The removal of one surface atom as SiCl3(g) on H-saturated 4H-SiC(0001) (one H on each topmost Si) after 6.1 HCl/nm² of adsorption (0.98 nm² surface cell) was studied in rev-vdW-DF2//r²SCAN+rVV10 (remark: not checked against measurements; a rebuilt layer, which a real surface needn't reach; an upper bound; on the hexagonally stacked one of this polytype's two terraces), where its ΔE_rem (minimum over sites found, any ligands supplied by the surface) equals 3.76 eV. Within rev-vdW-DF2, Cu(CH3N(CH3)CH2C(CH3)O)(dmap) adsorbed on Al/Cu-terminated η2-CuAl(001) (axes b < c < a) (dmap: 1-dimethylamino-2-propoxide) is found to have a net Bader charge of the adsorbate of -1.88 e, a work-function difference between the surface with and without the adsorbate, one adsorbate per 1.48 nm² of -1.08 eV and a highest harmonic wavenumber of the adsorbate of 3065 cm-1. Within r²SCAN ΔSCF on HSE06 geometries, a Si atom (bonded to 1 S at 2.18 Å and 3 Si at 2.33 to 2.41 Å; bonded to the added S; 0.8 Å into the Si from the interface) at a Si dangling bond (backed by three Si, a model of the Pb1 centre) with added S (charge +1; at the interface) in a stack of SiO2/Si(001) interface (remark: atoms' shifts narrowly missed their lab check; one small model of the interface; the frozen core made Si's shifts 12% too large in test molecules) is found to have a Si 2p chemical shift relative to the same atom in the absence of the defect of 0.60 eV. Within G0W0@ωB97X-D3(BJ)//ωB97X-D3(BJ), gaseous WCl2Br3 (name: tribromodichlorotungsten) (remark: not checked against measurements) is found to have a binding energy of occupied level 13, counted from the highest, with levels of like energy grouped of 13.9 eV, a binding energy of occupied level 14, counted from the highest, with levels of like energy grouped of 13.9 eV, a binding energy of occupied level 15, counted from the highest, with levels of like energy grouped of 14.2 eV, a binding energy of occupied level 16, counted from the highest, with levels of like energy grouped of 15.0 eV, a binding energy of occupied level 17, counted from the highest, with levels of like energy grouped of 23.8 eV and a binding energy of occupied level 18, counted from the highest, with levels of like energy grouped of 24.5 eV. Within PBEsol, the band of the Si-O stretch of OH bonded to Si (mixed with the bend of OH bonded to Si; motion of the slab's own bonds; the lower in wavenumber of 2 such; one mode per cell) at the reacting site before the step O-MoOCl3* + H → O-MoOCl2* + HCl (earlier: MoOCl4 binds at O-H and loses Cl as HCl) on α-cristobalite SiO2(101) with 4.9 single silanols per nm² (1.6 nm² cell) (remark: not checked against measurements; less sure, as it couples to atoms that were held; rough, from few k-points) is found to have an integrated IR absorption intensity per cell, summed over both in-plane polarisations of 620 km/mol. gaseous Y(NEtMe)2(OH) (name: bis(ethylmethylamido)(hydroxo)yttrium) was studied in ωB97M-V without VV10//ωB97X-D3(BJ) (remark: not checked against measurements), where its isotropic static electronic polarizability equals 20.9 Å³. Within PBEsol, Mg at the Cu/rock-salt TaN coincidence interface (Cu(111) ∥ TaN(111), Ta-terminated) (areal solute density 1/0.72 nm⁻², commensurate 13:9 surface cells, θ = 13.9°, ε(TaN) = -2.3%, -2.3%) (remark: the same calculation in r2SCAN missed its lab check; an idealized interface, with no sites tried inside the TaN; the partner has distorted; the conductor would break within itself first) is found to have a change in ideal work of separation per segregant atom, Rice-Wang thermodynamic model, segregant on the Cu fracture surface (negative if embrittling) of -0.49 eV. Within r²SCAN on HSE06 geometries, a defect pair of a F dopant on an O site and a Mg dopant on an Al site in α-Al2O3 [#167] (charge +1, spin 1/2, about C1 symmetry, nucleus: F with 2 Al at 1.88 to 2.06 Å and 1 Mg at 1.93 Å, part of the defect, 4.11 Å from the atom with the most spin) (remark: HSE06, which gave the structure, may spread the hole too far; in a test radical the isotropic part was over 25% off the all-electron value) is found to have an isotropic ¹⁹F hyperfine coupling constant of -0.67 MHz and an anisotropic hf coupling A_aniso of ¹⁹F (A∥ = A_iso + 2A_aniso) of 0.77 MHz. Within PBE0-D3(BJ) on r²SCAN+rVV10 geometries, one N2 molecule in amorphous GeS2 network (lowest-energy interstitial site of one cell, centre 3.03 Å from the nearest pristine host atom, shortest contact with the host N···S 3.17 Å) (remark: not checked against measurements; a learned potential made the glass) is found to have an E_sol (vs. free gas, < 0 if bound) of -0.14 eV. the encounter complex of MoI4 and SiF2 preceding the gas-phase insertion that yields Mo(SiF2I)I3 (in the S = 1 spin state) was studied in r²SCAN-D4//ωB97X-D3(BJ) (remark: not checked against measurements), where its H − H(separated reactants) at 298 K equals -16.3 kJ/mol. Within ωB97M-V/SMD//B3LYP-D4 with 12 explicit outer waters, [Ru(C2H4NO2)3] in water (octahedral, doublet, ligand bound by 3 amine N and 3 carboxyl O; ligand, in any protonation state: glycinate) is found to have a total IAO charge on the outer water molecules of -0.19 e. Within binary-encounter-Bethe (BEB) theory on G0W0 levels//ωB97X-D3(BJ), gaseous AlMe2(NHtBu) (name: (tert-butylamido)dimethylaluminium) (remark: not checked against measurements) is found to have a total EI cross section (70 eV) of 24.2 Å², a total EI cross section (100 eV) of 23.3 Å², a total EI cross section (200 eV) of 18.1 Å², a total EI cross section (500 eV) of 10.4 Å² and a total EI cross section (1000 eV) of 6.28 Å².